Computed values

rev-vdW-DF2 gives Nb2MoWSe8 in Pm (+2% biaxial strain in the (001) plane, other dimensions held) a reflectance R at λ = 589 nm of 40.94 %, an optical constant n at 589 nm of 4.383, an extinction coefficient at 589 nm of 0.843, an optical constant n at 193 nm of 1.322 and an extinction coefficient at 193 nm of 2.104.
In the lab, Sn (I41/amd) shows a refractive index of 1.48 (at 589 nm, reflected light polarization). r2SCAN gives Sn (tin) in Cmcm, No. 63 (remark: doubtful: it relaxed to a cell whose proportions differ from the given one's by over 8%) a reflectance R at λ = 589 nm of 90.67 %, an optical constant n at 589 nm of 0.880, an extinction coefficient at 589 nm of 5.846, an optical constant n at 193 nm of 0.506 and an extinction coefficient at 193 nm of 2.147.
SCAN+rVV10 predicts that Cu10AlPt in P-62m, No. 189 has a reflectance R at λ = 589 nm of 68.95 %, an extinction coefficient at 589 nm of 3.943, an optical constant n at 193 nm of 1.283 and an extinction coefficient at 193 nm of 1.752.
PBEsol predicts that Zr2MoSiC4 in P3m1, No. 156 has a reflectance R at λ = 589 nm of 41.36 %, an optical constant n at 589 nm of 3.656, an extinction coefficient at 589 nm of 1.806, an optical constant n at 193 nm of 1.720 and an extinction coefficient at 193 nm of 2.211.
G0W0+BSE predicts that Mg3S2Se in P6_3mc, No. 186 (under 2 GPa) has a reflectance R at λ = 589 nm of 12.62 % and an optical constant n at 589 nm of 2.102.
PBEsol predicts that Ir3Cd7 in Im-3m, No. 229 has a reflectance R at λ = 589 nm of 59.82 %, an optical constant n at 589 nm of 2.752, an extinction coefficient at 589 nm of 3.649, an optical constant n at 193 nm of 1.079 and an extinction coefficient at 193 nm of 1.497.
PBEsol gives Zr4GeCdC2 in P-6m2, No. 187 a reflectance R at λ = 589 nm of 50.87 %, an optical constant n at 589 nm of 2.616, an extinction coefficient at 589 nm of 2.867, an optical constant n at 193 nm of 1.720 and an extinction coefficient at 193 nm of 2.295.
LDA gives In8As7Sb in R3, No. 146 a reflectance R at λ = 589 nm of 50.98 %, an optical constant n at 589 nm of 4.599, an extinction coefficient at 589 nm of 2.486, an optical constant n at 193 nm of 0.930 and an extinction coefficient at 193 nm of 2.364.
WC gives RhSn in C2/m a reflectance R at λ = 589 nm of 53.26 %, an optical constant n at 589 nm of 3.210, an extinction coefficient at 589 nm of 3.122, an optical constant n at 193 nm of 1.483 and an extinction coefficient at 193 nm of 2.512.
r2SCAN predicts that Na2Cd2GeSn in P-6m2, No. 187 (using the Na2Zn2GeSn cell parameters) has a reflectance R at λ = 589 nm of 34.85 %, an optical constant n at 589 nm of 1.754, an extinction coefficient at 589 nm of 1.784, an optical constant n at 193 nm of 0.807 and an extinction coefficient at 193 nm of 1.975.
When unstrained HfS2 (P-3m1) is measured, the refractive index is 2.49. LDA gives HfS2 in P63/mmc (on the lattice of TiS2) a reflectance R at λ = 589 nm of 24.32 %, an optical constant n at 589 nm of 2.165, an extinction coefficient at 589 nm of 1.194, an optical constant n at 193 nm of 2.716 and an extinction coefficient at 193 nm of 1.810.
r2SCAN gives TaRu2Ni3Al4 in P4mm, No. 99 a reflectance R at λ = 589 nm of 45.64 %, an optical constant n at 589 nm of 2.926, an extinction coefficient at 589 nm of 2.473, an optical constant n at 193 nm of 1.952 and an extinction coefficient at 193 nm of 2.231.
LAK gives L12 TiPt3 a reflectance R at λ = 589 nm of 61.87 %, an optical constant n at 589 nm of 5.407, an extinction coefficient at 589 nm of 3.958, an optical constant n at 193 nm of 1.340 and an extinction coefficient at 193 nm of 1.849.
PBEsol predicts that GdTiO3 in P6_3/mmc, No. 194 has a reflectance R at λ = 589 nm of 8.276 %, an optical constant n at 589 nm of 1.003, an extinction coefficient at 589 nm of 0.602, an optical constant n at 193 nm of 2.301 and an extinction coefficient at 193 nm of 1.200.
MVS gives Ti4TaGe5 in P4/mmm, No. 123 a reflectance R at λ = 589 nm of 66.14 %, an optical constant n at 589 nm of 2.559, an extinction coefficient at 589 nm of 4.191 and an extinction coefficient at 193 nm of 2.687.
BEEF-vdW predicts that Fe5CoZn2 in Pbam, No. 55 has a reflectance R at λ = 589 nm of 65.05 %, an optical constant n at 589 nm of 2.702, an extinction coefficient at 589 nm of 4.149, an optical constant n at 193 nm of 1.419 and an extinction coefficient at 193 nm of 1.837.